First-principles data

According to PET-OMat-S (machine-learned potential), SnGe (P-6m2, hexagonal) has a volume of 30.0 A^3/atom.